Simulation summary

| compound | case | functional | remark | result |
|---|---|---|---|---|
| MoCl on Si/Mo(110) at an Si precoverage of 14.3 atoms/nm² | simulation cell of 1.12 nm² in the surface plane | rev-vdW-DF2 | the surface itself rearranges | net Bader charge on the adsorbate -0.03 e; work function change on adsorption 0.38 eV; highest harmonic wavenumber of the adsorbate 330 cm-1 |
| monoclinic P21/c HfO$_2$ | -1% biaxial strain relative to the polar phase's (001) plane, lowest-energy orientation for this phase | PBEsol | not checked against measurements | energy relative to the polar Pca21 film -52.2 meV per formula unit |
| the aqueous cleavage of the Si-Si bond of SiF3-SiH3 (a cluster model of silicon) by OH⁻ | 3 further explicit waters, etchant at 1 mol/L, associative path | LC-ωPBE-D3(BJ)/SMD//B3LYP-D4 | this method missed its lab check; the change with temperature is unreliable | log10 of the Eyring rate per bond in s⁻¹ (80 °C, 1 mol/L of etchant) -0.7 |
| wurtzite GaN with Sc on 4.17% of the cation sites | stress-free, one quasi-random Ga46Sc2N48 cell, lowest unconstrained path found for polarization reversal in 48 formula units | LDA | not checked against measurements | switching barrier 116.0 meV per formula unit |
| dissociative attachment process e + LuF$_3$ → F + LuF$_2$⁻ in the gas phase | - | CCSD(T)//ωB97X-D3(BJ) | not checked against measurements | thermochemical threshold energy at 0 K 4.95 eV |
| dissociative electron capture by RuO yielding Ru⁻ + O in the gas phase | - | CCSD(T)//ωB97X-D3(BJ) | not checked against measurements; some of this molecule's thresholds have a large triples correction; an atom's spin-orbit lowering may be too small | thermochemical threshold energy at 0 K 3.81 eV |
| Ru in place of one Al atom in the top plane of the Al/Ni-terminated NiAl(110) surface | - | RPBE on rescaled rev-vdW-DF2 geometries | the same calculation in rev-vdW-DF2 missed its lab check on pure metals | substitution energy (Ru taken from solid Ru, Al returned to solid Al) 2.12 eV; segregation energy (from the like site 4.2 Å deep, negative if this site is favored) 0.16 eV |
| gas-phase oxidative addition Rh(acac) + N2H4 → Rh(acac)(NH2)2 | acac: acetylacetonate | ωB97M-V//ωB97X-D3(BJ) | - | Eckart tunneling factor at the highest transition state (100 °C) 1.8; Eckart tunneling factor at the highest transition state (200 °C) 1.4; Eckart tunneling factor at the highest transition state (300 °C) 1.3; Eckart tunneling factor at the highest transition state (400 °C) 1.2 |
| (100) surface of Si$_{0.5}$Ge$_{0.5}$ with each dimer capped by OH at silicon and H at germanium, the groups alternating sides along the row | Cl atom (in Cl2HMoO2; bonded to Mo; accepting an H bond from O; one of 2 alike) of reacted MoO2Cl2 (split into Cl2MoO (on Ge and H) and O (on Ge and Si)), 0.82 nm⁻² coverage | r2SCAN ΔSCF on r2SCAN+rVV10 geometries | its lab check passed, but had no case like this; one random arrangement of the alloy; other products may be lower | core-level Cl 2p3/2 binding energy (from the vacuum level of the adsorbate-free surface, calibrated to one measured line) 202.49 eV |
| surface reaction MoON(ads) → MoN(ads) + O(ads) on the Mo/N-terminated (001) plane of β-Mo$_2$N | - | optB88-vdW//rev-vdW-DF2 | the same calculation in rev-vdW-DF2 missed its lab check | activation barrier from the adsorbed reactant 1.22 eV |
| non-crystalline In-Zn oxide of metal composition In:Zn = 1:3 | Zn atom (neighbours O at 1.99, 1.99 and 1.99 Å; H at 1.62 Å; nearest metal Zn at 2.91 Å; 1.62 Å from the defect) at interstitial H (charge -1; as H on metal; nearest metals Zn at 1.6 Å, Zn at 1.8 Å, In at 2.2 Å, Zn at 2.6 Å and Zn at 3.4 Å) | LAK ΔSCF on r2SCAN geometries | not checked against measurements; a learned potential made the glass; usually not the lowest form at this charge; includes a lasting rearrangement of the glass; without the cell's charged background, about 0.2 eV higher per unit of positive charge | core-level Zn 2p binding-energy shift (relative to its element's mean in the defect-free film) 0.29 eV |
| Hf$_{0.5}$Zr$_{0.5}$O$_2$ (Pca2₁) | (111)-oriented film at -2% epitaxial strain, biaxial, one Hf$_{16}$Zr$_{16}$O$_{64}$ special quasirandom structure, uniform switching through the t-phase | LDA | not checked against measurements | switching barrier 51.3 meV per formula unit; spontaneous polarization (half the charge switched along c) 60.6 μC/cm² |
| a-InGaZnO$_4$ at a low density of 5.53 g/cm³ | O atom (neighbours Zn at 1.86 Å (which has 3 O), In at 2.03 Å (4 O), In at 2.19 Å (6 O); 2.82 Å from the defect) at an O vacancy (charge +2; the missing O was bonded to 2 In and 1 Ga; nearest metals In at 2.4 Å, In at 2.5 Å, Ga at 2.9 Å, Ga at 3.0 Å and Zn at 3.1 Å) | LAK with a full core hole on r2SCAN geometries | such values missed their lab check; a learned potential made the glass | shift of the onset of the O K-edge absorption (relative to the same atom without the defect) -1.27 eV; shift of the centroid of the O K-edge absorption (relative to the same atom without the defect) -0.02 eV |
| a-InGaZnO (In:Ga:Zn = 2:2:1) | O atom (bonded to 1 In, 1 Ga and 2 Zn; 3.74 Å from the defect) at interstitial H (charge -1; as a hydroxyl; nearest metals Ga at 2.4 Å, In at 2.4 Å, Zn at 2.5 Å, Zn at 2.7 Å and In at 3.1 Å) | r2SCAN | not checked against measurements; a learned potential made the glass; metals trap two of the electrons, and in HSE06 such forms are almost never as stable as charge +1; includes a lasting rearrangement of the glass; without the cell's charged background, about 0.2 eV higher per unit of positive charge; with the core hole its sign may differ | initial-state O 1s binding-energy shift (relative to its element's mean in the defect-free film) 0.98 eV; initial-state O 1s binding-energy shift (relative to the same atom without the defect) 0.08 eV |
| isolated neutral Mn–Nb atom pair | lowest-lying state found, measured from the free-atom dissociation limit | scalar-relativistic LDA | not checked against measurements | interaction energy (0.25 Å apart) 10440.6 eV; interaction energy (0.3 Å apart) 6874.2 eV; interaction energy (0.35 Å apart) 4570.9 eV; interaction energy (0.4 Å apart) 3176.0 eV; interaction energy (0.45 Å apart) 2277.0 eV; interaction energy (0.5 Å apart) 1662.4 eV |
| amorphous Al$_2$O$_3$ film surface with an areal OH density of 7.2/nm² | reaction MoCl5 → MoCl4* + Cl* at a full inhibitor layer of methanesulfonic acid (bound by MeSO3H + OH* → CH3SO3* + H2O; 3.6 per nm²), less one molecule per cell,, lateral cell area: 1.11 nm² | HSE06-D3(BJ)//r2SCAN+rVV10 | not checked against measurements; an unconfirmed saddle; one patch of a glass that a learned potential made; the slab has a lower form | transition-state energy (relative to the separated reactants) -0.85 eV; activation barrier (from the adsorbed state) 0.29 eV; shift of the transition-state energy by the inhibitor (inhibited less uninhibited surface, each at its best site) 1.11 eV |